DFT results

Task: estimate the r2SCAN+rVV10 with HSE06 band edges result for Fm-3m Xe(111) on C222₁ Y₃TaO₇(110).
Answer: valence offset (film less substrate) -1.27 eV and conduction offset (film less substrate) 0.633 eV

Task: estimate the r2SCAN+rVV10 with HSE06 band edges result for Pn-3m SiC₂N₄(100) on P6₃mc CuI(10-10).
Answer: valence offset (film less substrate) -1.87 eV and conduction offset (film less substrate) 1.10 eV

Q: What does r2SCAN+rVV10 with HSE06 band edges give for LiCl(110) covered by Cd(0001)?
A: The electron barrier is 3.71 eV.

Q: What does r2SCAN+rVV10 give for Ca(OH)2 on WTe2?
A: The binding energy is 13.4 meV/Å², the spacing is 2.62 Å and the interface dipole is -0.171 eV.

Task: estimate the r2SCAN+rVV10 result for P6₃/mmc Ti₂AlC(0001) on F-43m CdS(110), fit 3.
Answer: shortest distance across 2.41 Å and interface dipole 0.358 eV

Q: What does r2SCAN+rVV10 with HSE06 band edges give for P-4m2 AlInAs₂(100) [zincblende (110)] on Fd-3m Ge(110)?
A: The valence offset (film less substrate) is -0.818 eV and the conduction offset (film less substrate) is -0.0913 eV.

Task: estimate the r2SCAN+rVV10 result for LiCl(001) covered by CoAl(110) (remark: this method failed a lab check: a work of adhesion's change between two substrates).
Answer: work of separation 0.260 J/m², work of adhesion (at most twice the metal's surface energy) 0.257 J/m² and contact angle 155 degrees

Task: estimate the r2SCAN+rVV10 result for Pm-3m NiAl(111) on R-3c Al2O3(0001) (remark: this method failed a lab check: work of separation).
Answer: work of separation 1.60 J/m²